{"formula": "KAuTe", "sg": "P63/mmc", "xc": "HSE06+D3", "theoretical smallest direct gap [eV]": 0.14, "density ρ [g cm⁻³]": 7.03}
{"formula": "Co₉Cu₂O₁₁", "sg": "P1̄", "xc": "r2SCAN", "largest local moment [μ_B]": 2.51, "spontaneous magnetization [T]": 0.00, "E(lowest non-FM order) − E(FM) [meV per magnetic atom]": -107}
{"formula": "As₃CsMg₄", "sg": "P4/mmm", "xc": "r2SCAN+rVV10", "magnetic moment per atom [μB/atom]": 0.00}
{"formula": "Li₅Mn₄O₁₀", "sg": "P1", "xc": "r2SCAN+U", "density ρ [g cm⁻³]": 4.11, "energy relative to competing phases [meV/atom]": 48}